a-InGaZnO$_4$ (6.9 OH/nm²), surface Ga atom (bonded to 4 O, and to O of the adsorbate; 2.3 Å below the adsorbate-free surface's top heavy atom) beside intact adsorbed MeOH, coverage 0.86 × 10¹⁴ cm⁻²; PBEsol ΔSCF on r2SCAN+rVV10 geometries (remark: its lab check passed, but had no case like this; one small patch, and a learned potential made the glass; the surface is metastable, as it has a lower form; its calibration, in a metal, may not carry over; at best metastable, as a reacted form is lower); Ga 2p3/2 binding energy (referenced to the vacuum level of the adsorbate-free surface, calibrated to one measured line) 1122.03 eV